Computed values

Compound, Space group, Functional, Remark, Result
LiScSSe, P3m1, DFT-PBEsol, -, hole effective mass (harmonic mean over directions) 0.393 m0; isotropic shear modulus μ (Hill approximation) 12.73 GPa; Young's modulus (Voigt–Reuss–Hill average) 35.26 GPa; second-order elastic constant C11 103.8 GPa; second-order elastic constant C12 32.02 GPa
InAl5P6, No. 21, DFT-PBEsol, -, hole effective mass (harmonic mean over directions) 0.364 m0; isotropic shear modulus μ (Hill approximation) 43.09 GPa; Young's modulus (Voigt–Reuss–Hill average) 110.3 GPa; Poisson's ratio (Voigt–Reuss–Hill average) 0.280; H_V (empirical estimate) 6.506 GPa
ordered Rb2S0.5Se0.5, No. 123, mBEEF, doubtful, hole effective mass (harmonic mean over directions) 3.327 m0
HfTi2SiC4, No. 156, DFT-PBEsol, doubtful: two programs disagree under PBEsol, hole effective mass (harmonic mean over directions) 1.044 m0
Cs2SN2, No. 166, WC, -, hole effective mass (harmonic mean over directions) 1.785 m0
Na2ZrO3, No. 65, DFT-PBEsol, doubtful, hole effective mass (harmonic mean over directions) 1.303 m0
Ag3PS4, No. 121, DFT-HSE06, doubtful, hole effective mass (harmonic mean over directions) 0.743 m0
Rb2SiH6, No. 225, DFT-PBEsol, doubtful: two programs disagree under PBEsol, hole effective mass (harmonic mean over directions) 1.250 m0
BaHfP2O8, No. 164, DFT (LDA), doubtful, hole effective mass (harmonic mean over directions) 1.881 m0
MgBe3O4, Cm, DFT (LDA), doubtful, hole effective mass (harmonic mean over directions) 1.660 m0
Rb2TeBr3Cl3, No. 8, vdW-DF3-opt1, -, "hole effective mass (harmonic mean over directions) 1.288 m0; energy of mixing ΔE_mix (reference states: Rb2TeBr6 and Rb2TeCl6, both in space group I4/m) 6.008 meV/atom"
Sr2AuP, No. 166, DFT-PBEsol, -, hole effective mass (harmonic mean over directions) 0.603 m0; isotropic shear modulus μ (Hill approximation) 18.86 GPa; Young's modulus (Voigt–Reuss–Hill average) 47.99 GPa; energy per atom referenced to the Fm-3m structure 59.53 meV/atom; Poisson's ratio (Voigt–Reuss–Hill average) 0.272
InAlGaP3, Cc, r2SCAN+D3(BJ)-ATM, -, hole effective mass (harmonic mean over directions) 0.270 m0
Sr3SnSe4, No. 221, DFT (LDA), -, hole effective mass (harmonic mean over directions) 0.045 m0; isotropic shear modulus μ (Hill approximation) 28.89 GPa; Young's modulus (Voigt–Reuss–Hill average) 72.98 GPa; maximum phonon frequency at Γ (simulation cell) 165.8 cm^-1; Poisson's ratio (Voigt–Reuss–Hill average) 0.263; polycrystalline longitudinal elastic wave velocity v_l 4.188 km/s
Na2Hg2TeSe, C2/m, optB88-vdW, -, hole effective mass (harmonic mean over directions) 0.424 m0
BaSrAuSb, No. 216, TM, -, hole effective mass (harmonic mean over directions) 0.230 m0
Te2SeSO8, No. 8, DFT-PBEsol, doubtful, hole effective mass (harmonic mean over directions) 2.815 m0
ordered Cs2AuSb0.5P0.5, No. 38, DFT-PBEsol, -, "hole effective mass (harmonic mean over directions) 0.846 m0; isotropic shear modulus μ (Hill approximation) 5.33 GPa; Young's modulus (Voigt–Reuss–Hill average) 14.45 GPa; maximum phonon frequency at Γ (simulation cell) 307.0 cm^-1; energy of mixing ΔE_mix (reference states: Cs2AuSb and Cs2AuP, both in space group Cmcm) 0.209 meV/atom; Poisson's ratio (Voigt–Reuss–Hill average) 0.357"
HfSn2S5Se, Cm, r2SCAN+D3(BJ), doubtful, hole effective mass (harmonic mean over directions) 0.402 m0
ordered SnS1.25Se0.75, No. 156, rVV10, -, hole effective mass (harmonic mean over directions) 0.698 m0
BeCd3S2Te2, Cm, DFT-r2SCAN, doubtful, hole effective mass (harmonic mean over directions) 0.320 m0
Ba2AlTaO6, No. 123, DFT-PBEsol, doubtful, hole effective mass (harmonic mean over directions) 1.396 m0
Zr2Sn3S10, P-3m1, rVV10, -, hole effective mass (harmonic mean over directions) 0.722 m0; isotropic shear modulus μ (Hill approximation) 22.06 GPa; Young's modulus (Voigt–Reuss–Hill average) 55.33 GPa; second-order elastic constant C11 122.4 GPa; second-order elastic constant C12 31.12 GPa
LaScCu2O2Te2, P4mm, optPBE-vdW, doubtful, hole effective mass (harmonic mean over directions) 0.414 m0